CuCo4Y5 [P4/mmm] was studied in DFT (PBEsol), where its theoretical energy band gap equals 0.00 eV.
cubic boron monoarsenide [F-43m] (under 12 GPa pressure) was studied in DSH, where its theoretical energy band gap equals 1.85 eV. In experiments on BAs (cubic, F-43m) at ambient pressure, the band gap is 1.81 eV.